| Crystal | Space group | Case | Method | Remark | Result |
|---|---|---|---|---|---|
| ZrSnS2Se2 | - | atomically thin sheet, -2% uniaxial strain along a shortest lattice vector | DFT (PBE) | doubtful | strain energy per atom 3.557 meV/atom |
| La-123 | Pmmm | -3% biaxial strain in the (001) plane | DFT (PBE) | - | mean density of states in a window of roughly ±0.4 eV centred on E_F 0.323 states/eV per atom |